DFT results

We ran r2SCAN on the (100) surface of Sr2ZrTiO6 [I4/m] (5.6 Å film) and found that its surface formation energy is 1.1 J m⁻².
In experiments on WC (P-6m2), the mean surface energy is 2.8 J/m². When a (11-20)-oriented surface of α-WC (8.8 Å film) is calculated with PBE, the surface formation energy is 3.8 J m⁻².
We ran PW91 on the (11-20) surface of ferroelectric LiTaO3 [R3c] (10.3 Å film) (remark: doubtful: it includes the strain energy of another functional's geometry) and found that its surface formation energy is 1.2 J m⁻².
When the (0001) surface of Ni3S2 [R32] (9.5 Å film) is calculated with RPBE (remark: doubtful: it includes the strain energy of another functional's geometry), the surface formation energy is 1.0 J m⁻².
When a (100)-oriented surface of MnP-type CrP [Pnma] (5.3 Å film) is calculated with optB88-vdW (remark: doubtful: it includes the strain energy of another functional's geometry), the surface formation energy is 2.7 J m⁻².
When a (11-20)-oriented surface of hexagonal HfVN2 [P-6m2] (5.9 Å film) is calculated with MACE-MPA-0 (machine-learned potential), the surface formation energy is 1.8 J m⁻².
Experiment gives MgO (Fm-3m) a mean surface energy of 0.957 J/m² (surface free energy, from surface enthalpy and entropy, powder heat capacity calorimetry). When the (110) surface of MgO [Fm-3m] (6.0 Å film) is calculated with MS2 (remark: doubtful: it includes the strain energy of another functional's geometry), the surface formation energy is 2.3 J m⁻².
We ran MACE-MPA-0 (machine-learned potential) on a (11-20)-oriented surface of rhombohedral In4GaP3As2 [R3m] (6.2 Å film) and found that its surface formation energy is 0.5 J m⁻².
When a (110)-oriented surface of tetragonal Sr2SeS [P4/mmm] (12.4 Å film) is calculated with LDA (remark: doubtful: it includes the strain energy of another functional's geometry), the surface formation energy is 0.6 J m⁻².
We ran PBE on a (001)-oriented surface of orthorhombic TaNb2CN2 [Immm] (14.2 Å film) and found that its surface formation energy is 1.6 J m⁻².
When a (11-20)-oriented surface of hexagonal PtCu [P-6m2] (8.2 Å film) is calculated with PBE, the surface formation energy is 1.8 J m⁻².
We ran PET-OMAD-S (machine-learned potential) on a (11-20)-oriented surface of trigonal AuCuSnBi [P3m1] (8.7 Å film) and found that its surface formation energy is 0.7 J m⁻².
When a (110)-oriented surface of orthorhombic MnCoPdNi [Pmm2] (8.5 Å film) is calculated with PET-OMat-S (machine-learned potential), the surface formation energy is 1.6 J m⁻².
We ran PET-OMat-S (machine-learned potential) on a (100)-oriented surface of C54 TiSi2 (6.0 Å film) and found that its surface formation energy is 2.0 J m⁻².
When a (100)-oriented surface of orthorhombic Ge3Si2C [Imm2] (7.3 Å film) is calculated with PET-MAD-S 1.6 (machine-learned potential), the surface formation energy is 1.3 J m⁻².
When a (11-20)-oriented surface of trigonal CaMg2Bi2 [P-3m1] (4.8 Å film) is calculated with PBE, the surface formation energy is 0.5 J m⁻².